{"formula": "intermetallic La3NiAg2", "sg": "No. 123", "xc": "WC", "remark": "doubtful: it includes the strain energy of another functional's geometry", "energy of formation [eV/atom]": -0.18}
{"formula": "Zn3PbSTe3", "sg": "No. 160", "xc": "r2SCAN meta-GGA", "mean electron mass [m_e]": 0.53}